Task: estimate the HSE06 hybrid DFT result for the (11-20) surface of MnCu3Al6 [P3m1] (6.1 Å film).
Answer: vacuum work function 4.49 eV

Q: What does rMS-RPBEl give for a (001) slab of Pd3 Se4 [C2/m, no. 12] (slab thickness = 11.1 Å)?
A: The vacuum work function is 5.13 eV.

Q: What does r2SCAN meta-GGA give for a (10-10) slab of Al1 Cu11 [P-62m, no. 189] (slab thickness = 11.4 Å)?
A: The vacuum work function is 4.41 eV.

Q: What does HISS give for the (101) surface of Ru2CoAl3 [P4/mmm] (11.1 Å film) (remark: doubtful: the cells may be in different spin or electronic states, so their differences needn't come from the stated change)?
A: The vacuum work function is 4.07 eV.

Task: estimate the HSE06 hybrid DFT result for the (10-10) surface of La3Pt2NiIn3 [P-62m] (19.7 Å film).
Answer: vacuum work function 2.77 eV

Q: What does r2SCAN meta-GGA give for a (11-20) slab of Cd2 Th1 [P6/mmm, no. 191] (slab thickness = 7.5 Å)?
A: The vacuum work function is 3.96 eV.

Q: What does DFT (PBEsol) give for the (110) surface of HfPd2Au [P4/mmm] (4.8 Å film)?
A: The vacuum work function is 4.54 eV.

Q: What does HSE06 hybrid DFT give for a (100) slab of Mn2 Ni4 Zn3 [C2/m, no. 12] (slab thickness = 11.2 Å)?
A: The vacuum work function is 3.83 eV.

Q: What does HSE06 hybrid DFT give for a (110) slab of Ga4 Pt1 Y1 [Cmcm, no. 63] (slab thickness = 8.1 Å)?
A: The vacuum work function is 3.84 eV.

Q: What does r2SCAN meta-GGA give for the (110) surface of La4YIn5 [P4/mmm] (8.1 Å film) (remark: doubtful: the cell's symmetry or starting geometry may have kept it from a lower structure)?
A: The vacuum work function is 3.36 eV.

Q: What does HSEsol give for a (110) thin film of Co2 Si1 Ti1 (about 8 Å thick, with nickel in place of the outermost cobalt) (remark: doubtful)?
A: The vacuum work function is 4.59 eV.

Task: estimate the HSEsol result for a (100) slab of As1 Sr2 [I4/mmm, no. 139] (slab thickness = 9.5 Å) (remark: doubtful).
Answer: vacuum work function 2.24 eV

Task: estimate the BEEF-vdW result for a (110) slab of orthorhombic NiGe (slab thickness = 4.3 Å).
Answer: vacuum work function 4.95 eV

Task: estimate the DFT (PBEsol) result for a Si dopant on a P site in a sheet of O8 P2 W1 (sublattice concentration 1/6) (remark: doubtful: the cell isn't fully relaxed).
Answer: vacuum work function 9.52 eV

Q: What does HSE12s+SOC give for a (100) thin film of Ga1 Pt2 Sc2 (≈8-Å-thick layer with the outermost Ga substituted by In, indices in the ordered crystal's lattice basis)?
A: The vacuum work function is 4.39 eV.

Q: What does r2SCAN+D3(BJ) give for a two-dimensional crystal of S1 Te1 Ti1 [P2/m, no. 10] (1-layer-thick film)?
A: The vacuum work function is 5.17 eV.

Task: estimate the DFT (PBEsol) result for a (101) slab of Ir1 Ta1 [I41/amd, no. 141] (slab thickness = 10.6 Å).
Answer: vacuum work function 4.90 eV

Q: What does HSE06 hybrid DFT give for a (11-20) slab of In1 Ti2 [P63/mmc, no. 194] (slab thickness = 7.0 Å)?
A: The vacuum work function is 4.52 eV.

Q: What does DFT (PBEsol) give for a (001) slab of Au1 La1 [Pnma, no. 62] (slab thickness = 8.9 Å)?
A: The vacuum work function is 2.88 eV.

Task: estimate the r2SCAN meta-GGA result for the (100) surface of EuCrO4 [I41/amd] (7.3 Å film).
Answer: vacuum work function 4.77 eV

Q: What does DFT (PBEsol) give for a (010) slab of Ge2 Ni2 Pd4 Si1 [Amm2, no. 38] (slab thickness = 21.7 Å)?
A: The vacuum work function is 4.72 eV.

Task: estimate the DFT (PBEsol) result for a (10-10) slab of Cu2 Pt1 [P-3m1, no. 164] (slab thickness = 4.6 Å).
Answer: vacuum work function 5.25 eV

Task: estimate the DFT (PBEsol) result for the (110) surface of MoCoGa [F-43m] (7.9 Å film).
Answer: vacuum work function 4.53 eV

Task: estimate the r2SCAN meta-GGA result for a (100) slab of C1 N1 Nb2 [Imm2, no. 44] (slab thickness = 4.5 Å).
Answer: vacuum work function 3.94 eV

Q: What does r2SCAN meta-GGA give for a (001) slab of Ta1 W2 [C2/m, no. 12] (slab thickness = 12.1 Å)?
A: The vacuum work function is 3.79 eV.

Q: What does DFT (PBEsol) give for a (11-20) thin film of La1 P2 Sc1 (≈12-Å-thick layer with the outermost La substituted by Lu, indices in the ordered crystal's lattice basis)?
A: The vacuum work function is 4.10 eV.

Q: What does HSE03 give for the (11-20) surface of TiTaNb2C3 [R3m] (7.8 Å film)?
A: The vacuum work function is 3.56 eV.

Q: What does DFT (PBEsol) give for the (11-20) surface of Y3Se2 [R-3c] (13.7 Å film)?
A: The vacuum work function is 2.74 eV.

Q: What does r2SCAN meta-GGA give for the (010) surface of Ca2PdCuAl4 [Amm2] (6.2 Å film)?
A: The vacuum work function is 3.65 eV.

Task: estimate the r2SCAN+SOC result for a (100) slab of Ba1 In2 Pt1 Rh1 [P4/nmm, no. 129] (slab thickness = 7.0 Å).
Answer: vacuum work function 3.60 eV

Q: What does DFT-LDA give for a two-dimensional crystal of Br1 Cr2 I1 Te2 [Pmm2, no. 25] (2 ML) (remark: doubtful)?
A: The vacuum work function is 5.80 eV.

Task: estimate the HSE06 hybrid DFT result for a (010) film of Au6Ag5Sn (about 9 Å thick ({11-20} on the underlying hexagonal axes), with Li for the outermost Ag).
Answer: vacuum work function 3.65 eV